Computed values

Zn4PrLi2 [I4/mmm, no. 139]; r2SCAN meta-GGA; theoretical density 5.62 g cm⁻³; formation energy with respect to competing phases -1 meV/atom; total DOS at the Fermi energy 0.45 per eV per atom
AlLi5Ge2 [Pmmn, no. 59]; DFT (PBE); formation energy -0.3 eV/atom
Ti3YN5 [Cm, no. 8]; r2SCAN meta-GGA; formation energy -1.6 eV/atom
Ir2EuP2 [I4/mmm, no. 139]; r2SCAN meta-GGA; theoretical density 11.03 g cm⁻³; formation energy with respect to competing phases 127 meV/atom; cohesive energy of the solid 5.60 eV/atom; total DOS at the Fermi energy 0.40 per eV per atom